Computed values

| compound | space group | method | magnetic moment per atom [Bohr magnetons per atom] |
|---|---|---|---|
| SnSi23Se48 | C2, #5 | rev-vdW-DF2 | 0.00 |
| Zr8C4N3 | R-3m, #166 | r²SCAN | 0.00 |
| scheelite-type YAsO4 | I41/a | r2SCAN+rVV10 | 0.00 |
| Si24OSe47 | P1, #1 | rev-vdW-DF2 | 0.00 |
| Lu2BiO2 | I4/mmm, #139 | r²SCAN | 0.00 |
| BaZn2(PO4)2 | P21/c, #14 | r²SCAN | 0.00 |
| AgZnInSe3 | C2221, #20 | r²SCAN | 0.00 |
| Hf24ZnGe15 | Imm2 | r²SCAN | 0.00 |